Crystal	Space group	Method	Result
Hf3TaN2	Cmcm	DFT-r2SCAN	volume 14.8 Å³ per atom
BaCuGaF6	C2	r2SCAN shifted to the HSE06 gap	static index of refraction (electronic only) 1.51; ε_inf 2.27; refractive index n (λ = 589 nm) 1.52; birefringence in the long-wavelength limit 0.025; Δn(589 nm) 0.031; ν_d 46
CrRuAs	Pnma	DFT-r2SCAN	Bader partial charge averaged over Cr sites 0.95 e; Bader partial charge averaged over Ru sites -0.42 e; Bader partial charge averaged over As sites -0.53 e
RbSrI2Br	P4/mmm	r2SCAN+rVV10 shifted to the HSE06 gap	static index of refraction (electronic only) 1.73; ε_inf 3.00; refractive index n (λ = 589 nm) 1.77; birefringence in the long-wavelength limit 0.023; Δn(589 nm) 0.027; ν_d 26
HfZrO	P3m1	DFT-r2SCAN	mean interband ε″ (800–2500 nm) 17
MnOF	R-3m	r2SCAN+U	formation energy from the elements -2.16 eV atom⁻¹
Hf3CoNi2Al3	P-62m	DFT-r2SCAN	imaginary part of the interband dielectric function at 0.5 eV 41; imaginary part of the interband dielectric function at 0.75 eV 29; imaginary part of the interband dielectric function at 1 eV 17; imaginary part of the interband dielectric function at 1.25 eV 20; imaginary part of the interband dielectric function at 1.5 eV 25; imaginary part of the interband dielectric function at 2 eV 31
C6H7BrClN	P-1	r2SCAN+rVV10	shortest H–N bond length 1.03 angstrom; shortest C–H bond length 1.08 angstrom; shortest C–C distance 1.38 angstrom; shortest C–Cl bond length 1.73 angstrom; shortest H–Br bond length 2.26 angstrom
Y4AlTe3	Cmmm	r2SCAN+rVV10	maximum ρλ over the transport axes 28.3 ×10⁻¹⁶ Ω m²
EuPd2	Fd-3m	DFT-r2SCAN	CIELAB lightness L* 80; CIELAB red-green coordinate a* -4; b* value 1; C*_ab 4
K3InF6	Pn-3	DFT-r2SCAN	splitting of the top two valence bands 0.00 eV
SrGdAl3O7	Cmm2	DFT-r2SCAN	V_zz(Sr) -7.29 ×10²¹ V/m²; EFG asymmetry (Sr) 0.43; absolute value of eQV_zz/h at the strontium nucleus 53.8 MHz; highest ν_NQR(Sr) 8.83 MHz; V_zz(Gd) -26.2 ×10²¹ V/m²; EFG asymmetry (Gd) 0.33
LiSr2NTe	P4/mmm	r2SCAN shifted to the HSE06 gap	calculated absorption onset relative to the band gap 0.03 eV; photon energy at which the direct absorption coefficient reaches 10 μm⁻¹ 2.82 eV; coefficient of direct absorption for 589 nm light 2.4 per μm; maximum theoretical PV efficiency for a 0.5-micrometer-thick absorber (direct absorption only) 27.2 %
CdZnO2	Pna21	DFT-r2SCAN	bulk modulus K 127 GPa
Ti3MnCo2	P4/mmm	DFT-r2SCAN	V_zz(Mn) 2.59 ×10²¹ V/m²; EFG asymmetry (Mn) 0.00; absolute value of eQV_zz/h at the manganese nucleus 20.7 MHz; highest ν_NQR(Mn) 6.21 MHz; V_zz(Co) -1.53 ×10²¹ V/m²; EFG asymmetry (Co) 0.00
Ca2P2O7	C2/m	DFT-r2SCAN	electron density-of-states effective mass 0.54 mₑ; effective density of states in the conduction band at room temperature 9.9e+18 cm⁻³; splitting between the lowest and second-lowest conduction bands 1.35 eV; m_h 2.9 mₑ; effective hole mass for density of states calculations 3.4 mₑ; valence band effective density of states N_v at room temperature 1.6e+20 cm⁻³